First-principles data

| compound | symmetry | case | method | remark | electron work function [eV] |
|---|---|---|---|---|---|
| tetragonal CoLaBN (100) surface | P4/nmm, tetragonal | 12.9 Å thick film | r²SCAN | - | 2.95 |
| AgAuSc | - | film, in (110) orientation,, around 7 angstroms thick, outermost silver swapped out for palladium | HSE | - | 3.82 |
| hexagonal AlTi$_4$GeN$_2$ (11-20) surface | P-6m2, hexagonal | 6.0 Å thick film | GGA-PBEsol | - | 3.57 |
| Pt3Ag7 | Pmm2 | (110) surface, 6.9 Å film | r²SCAN | - | 4.80 |
| hexagonal In$_2$Mg (10-10) surface | P-62m, hexagonal | 19.4 Å thick film | r²SCAN | - | 3.77 |
| monoclinic SnTiZr$_2$Te$_8$ | P2/m, monoclinic | two-dimensional structure, thickness of 2 layers | HISS | doubtful | 5.50 |
| orthorhombic Ti$_3$B$_4$ (100) surface | Immm, orthorhombic | 6.0 Å thick film | r²SCAN | - | 4.02 |
| Au2Cu3 | Immm | (001) surface, 14.6 Å film | GGA-PBEsol | - | 4.97 |
| tetragonal RuV$_8$ (101) surface | I4/mmm, tetragonal | 5.6 Å thick film | HISS | - | 3.63 |
| NiRuMo | - | film, in (010) orientation,, roughly 8 angstroms thick, using the ordered phase's crystallographic axes | HISS | - | 4.82 |
| trigonal PtIr$_2$ (0001) surface | P-3m1, trigonal | 13.4 Å thick film | GGA-PBEsol | - | 5.74 |
| Sr2AgGa | P4/mmm | (110) surface, 5.4 Å film | r²SCAN | - | 2.54 |
| monoclinic FeTi$_5$N$_6$ (010) surface | C2/m, monoclinic | 13.4 Å thick film | HSE | not the ground state | 3.25 |
| Ti$_2$Hf$_3$S$_4$Se$_6$ | - | V$_\text{S}^{0}$ center (site 2 of 4) in a sheet, calculated in a cell of 30 atoms | HSE | - | 4.86 |
| tetragonal IrHf$_4$As (101) surface | P4/mcc, tetragonal | 8.4 Å thick film | r²SCAN | doubtful: the differences between the cells may be largely numerical noise or rounding | 3.78 |
| SbSeCl | - | I$_\text{Se}$ center in a sheet, sublattice concentration 1/10 | HSE | - | 4.70 |